First-principles data

[PET-MAD-S 1.6 (machine-learned potential)] CuRbCs4Sb2 [R-3m], +2% axial strain along [1-100] at fixed cross-section: strain energy per atom = 1.338 meV atom⁻¹, uniaxial normal stress (compression negative) = 0.464 GPa
[GGA-PBEsol] Al3GaN2P2 [P3m1], +1.5% (11-20) biaxial strain: mean atomic volume = 16 Å3/atom
[mBJ] cadmoselite (cadmium(II) selenide), uniaxial [1-100] strain of +2.4%: electron band mass = 0.17 m_0 [observed: unstrained CdSe (P63mc): electron mass = 0.13 m_e (at Γ)]
[vdW-DF-C09] CoNb2 [P-3m1]: DOS near E_F (about ±0.2 eV) = 0.956 states/eV per atom, spin polarization P close to the Fermi level = 28.78 %, highest spin magnetic moment among all atomic sites = 0.946 μ_B
[CHGNet 0.3.0 (machine-learned potential)] KUCuS3 [Cmcm], +0.5% uniaxial strain along [001]: strain energy per atom = 0.079 meV atom⁻¹, uniaxial normal stress (compression negative) = 0.232 GPa
[WC] Na2SrS2 [I4/mmm] (remark: doubtful): direction-averaged hole mass m_h (harmonic mean) = 0.628 m_0
[WC] B2 PdMn, +2.4% (001) biaxial strain (remark: not the ground state): DOS near E_F (about ±0.2 eV) = 0.473 states/eV per atom, mean Fermi speed = 5.750 10⁵ m/s, spin polarization P close to the Fermi level = -43.21 %, highest spin magnetic moment among all atomic sites = 3.795 μ_B, magnetocrystalline anisotropy per atom (positive favours an easy axis over an easy plane) = 0.045 meV atom⁻¹, E_MCA/V (easy axis positive) = 0.493 MJ/m³ [observed: unstrained PdMn (CuAuI type, P4/mmm): ordered moment = 4.4 μB (for Mn, 298 K, neutron diffraction)]
[DFT-LDA] neptunium monosulfide [Fm-3m]: mean atomic volume = 19 Å3/atom
[r2SCAN+SOC] paraelectric lithium metaniobate: theoretical minimum vertical band gap = 3.056 eV [observed: LiNbO3 (R3c): smallest direct gap = 4.3 eV (single crystal, 298 K, direct transition)]
[HSE] In5IrYb [P4/mmm] (remark: 4f levels left out): theoretical band gap E_g = 0.0 eV
[HSE] HfSn3SSe7 [Cm], uniaxial [010] strain of -0.5%: theoretical band gap E_g = 0.5 eV
[SevenNet-l3i5+D3(BJ) (machine-learned potential)] Ga4TeSe2S [P3m1]: compression modulus = 29 GPa
[optB86b-vdW] Ir2UGe2 [I4/mmm], +3% equibiaxial strain in (001), other strain components zero (remark: not the ground state): DOS near E_F (about ±0.2 eV) = 1.647 states/eV per atom, spin polarization P close to the Fermi level = 69.32 %, highest spin magnetic moment among all atomic sites = 2.185 μ_B
[GGA-PBEsol] Cr4Mo3 [C2/m], +2.25% biaxial strain in the (001) plane: DOS near E_F (about ±0.2 eV) = 0.788 states/eV per atom, strain energy per atom = 17.89 meV atom⁻¹, mean in-plane stress σ_∥ (positive = tensile) = 9.794 GPa
[PBEsol+DMFT] PdCu2Cr [Fm-3m] (remark: not the ground state): largest long-lived d-shell local moment in the paramagnetic state = 4.371 μ_B, instantaneous d-shell moment (maximum over sites) = 4.447 μ_B
[MS2] Sn2HfS5Se [Cm]: theoretical minimum vertical band gap = 1.332 eV
[HSE06@PBE] Ga4CO4 [Cmc21], in the Al4CO4 lattice: theoretical band gap E_g = 4.6 eV
[rVV10+SOC] Y2TiHf3Ir6 [Immm]: mean atomic volume = 18 Å3/atom
[GGA-PBEsol] beta-CdUO4 (remark: without LO-TO splitting): ω_max(Γ) = 706 cm⁻¹
[r²SCAN] SrP6 [Pm-3m]: mean atomic volume = 28 Å3/atom
[PET-OMat-S (machine-learned potential)] Li2PbGeS3Se [Cm]: formation energy = -0.8 eV atom⁻¹
[r2SCAN+D3(BJ)] C16H16N2S4 [P-1] (remark: doubtful): electron band mass = 3.89 m_0
[GGA-PBEsol] Sc2SbS [Pmmn]: formation energy = -1.4 eV atom⁻¹
[GGA-PBEsol] SnGa5La3O14 [P321], -1% (0001) biaxial strain (remark: doubtful): direction-averaged hole mass m_h (harmonic mean) = 3.216 m_0